hybrid DFT (HSE06) gives CuCd2GaSe4 (I-42m, No. 121) a heat of formation of -0.68 eV/atom. hybrid DFT (HSE06) gives Zr2CO (P4mm, No. 99) (remark: doubtful: it includes the strain energy of another functional's geometry) a heat of formation of -1.79 eV/atom.